[r2SCAN] MoSi2 (I4/mmm), cleavage through a sheet of Ru on Mo sites in the (001) plane, C11b structure, 2.44 Ru per nm² or 1 per 4 primitive cells of the plane, neutral cell, cut between atomic planes 1.33 Å apart, with Si outermost on both sides: rigid separation energy (at a rigid opening of 2.2 Å) = 4.404 J/m², rigid separation energy (rigidly separated, far apart) = 4.737 J/m²